Simulation summary

crystal  symmetry  system  theory  remark  result
trigonal Al5As2GaSb4  P3m1  neutral arsenic-site vacancy (site 2 of 2), 48-atom supercell  HLE16  doubtful  net spin moment of the cell 1.004 μB
MgLa2GeO6  R-3  Au substituting for Mg, 1 in 7  DFT-PBEsol  -  net spin moment of the cell 1 μB; largest spin moment on one atom 0.443 μB
La3YO6  R-3  Pb substituting for Y (site 1 of 2), 1 in 4  DFT-PBEsol  -  net spin moment of the cell 1 μB; largest spin moment on one atom 0.194 μB
Al8PAs3Sb4  Pm  neutral Sb vacancy (site 4 of 4), 32-atom cell  HSEsol  doubtful  net spin moment of the cell 0.000 μB; largest spin moment on one atom 0.000 μB
triclinic I4Te  P-1  neutral iodine-site vacancy (site 3 of 4), 30-atom supercell  optB88-vdW  -  net spin moment of the cell 1 μB; largest spin moment on one atom 0.392 μB
tetragonal BaBiCaCuO5  P4mm  nitrogen dopant on an oxygen site (4-fold site), 1 of 20 replaced  DFT-PBEsol  doubtful  net spin moment of the cell 0.001 μB; largest spin moment on one atom 0.000 μB
D022 Pd3V  I4/mmm  iron dopant on a vanadium site, 1 of 8 replaced  DFT-r2SCAN  doubtful  net spin moment of the cell 12.23 μB
monoclinic GaO5SrW  C2/c  vanadium dopant on a tungsten site, 1 of 4 replaced  HISS  -  net spin moment of the cell 1 μB; largest spin moment on one atom 1.632 μB
Fe3Si  Fm-3m  Li substituting for Si, 1 in 8  DFT-HSE06  doubtful  net spin moment of the cell 66.96 μB
monoclinic ordered Mg0.25Cd0.75S0.75Se0.25  Pm  neutral cadmium-site vacancy (site 1 of 3), 32-atom supercell  DD-RSH-CAM  doubtful  net spin moment of the cell 2 μB
chalcopyrite ZnSnAs2  I-42d  Ta substituting for Zn, 10% Ta  DFT-r2SCAN  -  net spin moment of the cell 1.074 μB; largest spin moment on one atom 0.543 μB
GdNbO4  C2/c  Ti substituting for Gd, 1 in 4  r2SCAN+SOC  -  net spin moment of the cell 21.93 μB; largest spin moment on one atom 6.695 μB; largest orbital moment on one atom, in size 0.023 μB
tetragonal AlNi2O4  I4_1/amd  neutral boron interstitial, 28-atom supercell  HISS  -  net spin moment of the cell 15 μB; largest spin moment on one atom 1.731 μB
tetragonal BaCu2O2  I4_1/amd  rhodium dopant on a copper site, 1 of 12 replaced  vdW-DF2  -  net spin moment of the cell 2 μB; largest spin moment on one atom 1.248 μB
monoclinic CaH4O4P2  C2/c  nitrogen dopant on an oxygen site (2-fold site), 1 of 16 replaced  AK13  -  net spin moment of the cell 1 μB; largest spin moment on one atom 0.577 μB
tetragonal Al7As5P2  I-4m2  neutral phosphorus self-interstitial, 70-atom supercell  MGGAC  -  net spin moment of the cell 1 μB; largest spin moment on one atom 0.295 μB
MgCdZnSe3  Imm2  Fe substituting for Zn, 1 in 5  DSH  -  net spin moment of the cell 4 μB; largest spin moment on one atom 3.735 μB
epsilon-InSe  -  beryllium dopant on a selenium site (site 2 of 2), 1 of 16 replaced  HSE06+D3(BJ)  doubtful  net spin moment of the cell 0.500 μB; largest spin moment on one atom 0.095 μB
2H-MoTe2  P63/mmc  Mn substituting for Mo, 1 in 8  DFT-r2SCAN  -  net spin moment of the cell 1 μB; largest spin moment on one atom 3.193 μB
orthorhombic GaMg2N4Sb  Pmn2_1  sodium dopant on a magnesium site, 1 of 8 replaced  optB88-vdW  -  net spin moment of the cell 0.999 μB; largest spin moment on one atom 0.222 μB
monoclinic ordered Ge0.2Si0.8O2  Cm  fluorine dopant on an oxygen site (site 3 of 7), 1 of 20 replaced  r2SCAN+D3(BJ)  -  net spin moment of the cell 1 μB; largest spin moment on one atom 0.181 μB
triclinic Cs2H2S4Th  P-1  bromine dopant on a sulfur site (next to 2 Th), 1 of 16 replaced  MS1  doubtful  net spin moment of the cell 0.998 μB
tetragonal La2O5Pd2  P4_2/m  silver dopant on a palladium site, 1 of 8 replaced  DFT-PBEsol  -  net spin moment of the cell 1 μB; largest spin moment on one atom 0.307 μB
LiMnSb  P4/nmm  neutral H interstitial, 24-atom cell  LDA+U  -  net spin moment of the cell 1 μB; largest spin moment on one atom 4.385 μB